Simulation summary

YSc4Se5 (Immm); DFT-r2SCAN; bulk modulus 87 GPa
MnCmGe2O7 (Cmme); r2SCAN+U; nearest neighbours (Ge–O) 1.73 Å; nearest neighbours (Mn–O) 1.92 Å; nearest neighbours (Cm–O) 2.42 Å
TmTlLi2Cl6 (R-3); r2SCAN+rVV10 (remark: 4f levels left out); energy above hull 27 meV/atom; density 3.67 g/cm³; formation energy with spin-orbit coupling -2.145 eV/atom
Sc6As3SeS2 (C2/m); DFT-r2SCAN; mean Bader charge (Sc) 1.66 e; mean Bader charge (As) -1.79 e; mean Bader charge (Se) -1.45 e; mean Bader charge (S) -1.56 e
Zr3AuP (Cmcm); DFT-r2SCAN; nearest neighbours (Zr–P) 2.52 Å; nearest neighbours (Zr–Au) 2.84 Å
Al2GaPt4La (R-3m); DFT-r2SCAN; mean Bader charge (La) 1.70 e; mean Bader charge (Pt) -1.66 e; mean Bader charge (Ga) 0.90 e; mean Bader charge (Al) 2.02 e
InRh4Y (F-43m); DFT-r2SCAN; mean Bader basin volume (Y) 14.0 Å³; mean Bader basin volume (Rh) 17.5 Å³; mean Bader basin volume (In) 17.9 Å³
KNaCeCl6 (P-31c); r2SCAN+rVV10 shifted to the HSE06 gap; refractive index at long wavelengths 1.71; electronic permittivity 2.94; refractive index at 589 nm 1.77; birefringence at long wavelengths 0.013; birefringence at 589 nm 0.015; Abbe number 14